Simulation summary

2H-WS2 (P63/mmc), Rh substituting for W, 1 in 8 by rVV10 (remark: doubtful: the moment doesn't fit the electron count, so bands are partly filled on this k-mesh) → net spin magnetisation per cell 0.876 μB, maximum atom-resolved spin moment 0.278 μB
NaCd2InS4 (I-42m), neutral Na-on-In antisite defect, 32-site supercell by hybrid DFT (HSE06) (remark: doubtful) → net spin magnetisation per cell 0.250 μB, maximum atom-resolved spin moment 0.077 μB
ordered SrS0.2Se0.8 (I4/mmm), neutral vacant Sr site (next to 4 S and 2 Se), 30-site supercell by DFT (r2SCAN) (remark: doubtful: the moment doesn't fit the electron count, so bands are partly filled on this k-mesh) → net spin magnetisation per cell 1.539 μB, maximum atom-resolved spin moment 0.720 μB
silicon carbide (SiC), substitutional P impurity at the Si site in a sheet, 6.25% P substitution by DFT (PBEsol) → net spin magnetisation per cell 1 μB, maximum atom-resolved spin moment 0.125 μB